DFT results

r²SCAN+rVV10 run on Rb3Pm2HoTe6 (space group C2/m) finished: mean electron effective mass = 0.49 electron masses
r²SCAN+rVV10 run on Na3Nd2DySe6 (space group C2/m) finished: mean electron effective mass = 0.49 electron masses
DFT (r2SCAN) run on PbAl2O5 (space group Cmcm) finished: mean electron effective mass = 0.40 electron masses
r²SCAN+U+rVV10 run on KCdVCl6 (space group Cc) finished: mean electron effective mass = 30.00 electron masses
r²SCAN+rVV10 run on C4H6CuO5 (space group Pmn21) finished: mean electron effective mass = 7.70 electron masses
r²SCAN+U run on Mn5(HAsO4)2(AsO4)2·10H2O (space group P-1) finished: mean electron effective mass = 0.52 electron masses
DFT (r2SCAN) run on barium tetrafluorostannate (space group Cmcm) finished: mean electron effective mass = 1.50 electron masses
r²SCAN+rVV10 run on C17H13ClN2O (space group P-1) finished: mean electron effective mass = 3.30 electron masses
r²SCAN+rVV10 run on C7H7ClCuNO2 (space group P21/c) finished: mean electron effective mass = 9.60 electron masses
DFT (r2SCAN) run on K4Pd(PO4)2 (space group C2/m) finished: mean electron effective mass = 16.00 electron masses
DFT (r2SCAN) run on CuCoS2 (space group R-3m) finished: mean electron effective mass = 0.52 electron masses
DFT (r2SCAN) run on samarium oxide (space group C2/m) finished: mean electron effective mass = 1.30 electron masses
r²SCAN+rVV10 run on Ba2(C2O4)2·7H2O (space group C2/c) finished: mean electron effective mass = 28.00 electron masses
DFT (r2SCAN) run on In2GeS4 (space group C2/m) finished: mean electron effective mass = 0.29 electron masses
r²SCAN+U run on Zn2NiTa2O8 (space group C2/c) finished: mean electron effective mass = 3.30 electron masses
r²SCAN+rVV10 run on C8H4N16O2 (space group P21/c) finished: mean electron effective mass = 28.00 electron masses
r²SCAN+rVV10 run on TlDyTe2 (space group R-3m) finished: mean electron effective mass = 0.56 electron masses
r²SCAN+rVV10 run on copper(I) tetrabromoaluminate (space group P-42c) finished: mean electron effective mass = 0.33 electron masses
r²SCAN+rVV10 run on Zn2AuGaTe4 (space group I-42m) finished: mean electron effective mass = 0.08 electron masses
r²SCAN+rVV10 run on Na2TlYBr6 (space group R3) finished: mean electron effective mass = 3.00 electron masses
DFT (r2SCAN) run on BaInGaF6 (space group P3m1) finished: mean electron effective mass = 0.79 electron masses
DFT (r2SCAN) run on TlBi(CO3)2 (space group C2/c) finished: mean electron effective mass = 0.92 electron masses
DFT (r2SCAN) run on AcScGa2O6 (space group R-3) finished: mean electron effective mass = 0.41 electron masses
r²SCAN+U run on Be3Mn4Ge3O12S (space group P-43n) finished: mean electron effective mass = 0.43 electron masses